DFT results

At the r2SCAN+rVV10 level, BSeF [P3m1, No. 156] (remark: doubtful) shows a directionally averaged hole effective mass (harmonic mean) of 0.329 m_0. According to r²SCAN, SiCO4 [P1] (remark: doubtful) has a directionally averaged hole effective mass (harmonic mean) of 4.040 m_0. According to r2SCAN+D3(BJ), SnSi5C6 [P-4m2, No. 115] (remark: doubtful) has a directionally averaged hole effective mass (harmonic mean) of 0.570 m_0. According to r²SCAN, CdHg2Zn3Se6 [P3m1] (remark: doubtful: the gap is so narrow that the bands may be inverted) has a directionally averaged hole effective mass (harmonic mean) of 0.128 m_0. According to MS-B86bl, Cu2ZnI2Cl2 [Cmm2] has a directionally averaged hole effective mass (harmonic mean) of 1.044 m_0 and an E_mix (ref. Cu2ZnI4 and Cu2ZnCl4, both P-42m) of 10.23 meV/atom. At the GGA-PBEsol level, GeSn2SiO8 [Cmm2, No. 35] shows a directionally averaged hole effective mass (harmonic mean) of 1.476 m_0, a shear modulus (VRH average) of 116.6 GPa, an E_Hill of 296.8 GPa, a Poisson's ratio νH in the Hill approximation of 0.273 and a longitudinal sound velocity vl (polycrystalline) of 7.731 km/s. According to PBEsol+U, Ag2CoBr4 [I-42m] has a directionally averaged hole effective mass (harmonic mean) of 0.880 m_0 and a largest on-site spin moment of 2.590 μ_B. According to GGA-PBEsol, Na2LaScTe4 [P2/m] has a directionally averaged hole effective mass (harmonic mean) of 0.368 m_0, a shear modulus (VRH average) of 17.96 GPa, an E_Hill of 45.30 GPa, a highest Γ-point phonon frequency of the simulation cell of 209.8 cm⁻¹, a Poisson's ratio νH in the Hill approximation of 0.261 and a longitudinal sound velocity vl (polycrystalline) of 3.342 km/s. According to rVV10, MnCaBr5Cl [P1, No. 1] (remark: doubtful) has a directionally averaged hole effective mass (harmonic mean) of 1.689 m_0. At the mTASK level, Cs2Te5 [C2/m, No. 12] (remark: doubtful) shows a directionally averaged hole effective mass (harmonic mean) of 0.536 m_0. According to GGA-PBEsol, Ag2Sr2S2Se [C2/m, No. 12] (remark: doubtful) has a directionally averaged hole effective mass (harmonic mean) of 0.761 m_0. According to GGA-PBEsol, Sc4AlIn3O12 [P-1] (remark: doubtful) has a directionally averaged hole effective mass (harmonic mean) of 2.335 m_0.